Simulation summary

formula & space group & method & modulus of the Ta atomic spin moment with SO coupling [μ_B] & modulus of the V atomic spin moment with SO coupling [μ_B] & modulus of the Mn atomic spin moment with SO coupling [μ_B] & modulus of the Fe atomic spin moment with SO coupling [μ_B] & net spin magnetic moment including spin–orbit interaction [μB per formula unit] \\
\hline
TaVMn$_2$Fe$_2$Ge$_2$ & P$\bar{4}$m2, no. 115 & r2SCAN & 0.46 & 1.70 & 3.13 & 2.54 & 8.37 \\